Computed values

Crystal  Space group  Case  Method  Remark  Result  measured
SrSnHfTiO6  F-43m  -  r2SCAN+rVV10  -  theoretical smallest valence-to-conduction band gap at the same k-point 2.925 eV  -
Cu3Al  P4/mmm  -4.5% uniaxial strain along [001]  EAM (force field)  -  lowest zone-center optical phonon frequency (negative if imaginary) 161.2 cm^-1  -
1T-RhTe2  P-3m1  -2.4% biaxial strain in the (0001) plane  PET-MAD-S 1.6 (machine-learned potential)  -  lowest zone-center optical phonon frequency (negative if imaginary) 110.5 cm^-1  -
VNb3S4Se4  P-3m1  +1% biaxial strain in the (0001) plane  PBE+D3(BJ)  -  lattice parameter along the a axis 3.376 Å; lattice parameter c 23.41 Å; density 5.559 g/cc; average distance from each atom to its closest neighbor 2.496 Å; minimum distance from Se to its nearest neighbors 2.489 Å; maximum distance from Se to its first-shell neighbors 2.595 Å  -
SrAl2HfO6  P4/mmm  -  TPSS  -  effective mass of electrons 0.56 m0  -
HfZrSi2O8  I-4m2  -3% biaxial strain in the (001) plane  HSE06@PBE  -  theoretical VBM–CBM gap 7.16 eV  -
CuAg2TeS3Cl  Cm  -  PBEsol0  -  theoretical VBM–CBM gap 2.33 eV  -
NaCl-type BaS  -  +1.5% biaxial strain in the (001) plane, other dimensions held  GW (G₀W₀@LDA)  -  theoretical smallest valence-to-conduction band gap at the same k-point 3.751 eV  unstrained BaS (NaCl structure, Fm-3m): smallest direct gap = 3.94 eV (2 K, at X)
Ag2Ni3SbO8  R-3m  -  TPSS  -  net magnetization 0.21 μ_B/atom  -
TiScAl2O6  R3  -  SevenNet-0 (machine-learned potential)  without LO-TO splitting  top zone-centre optical mode 652 cm^-1  -
LuYAl2O6  P4/mmm  at 4.5 GPa  DFT-PBE  -  theoretical VBM–CBM gap 3.00 eV  -
fcc Ir  Fm-3m  -  WC  -  density of electronic states g(E) within roughly 0.2 eV on either side of the Fermi level 0.893 states/eV per atom; average electron speed at the Fermi level 8.075 10⁵ m/s  -